[r²SCAN] Li3Mn2NpS6 (C2/m, monoclinic): magnetization M = 1.00 μB per atom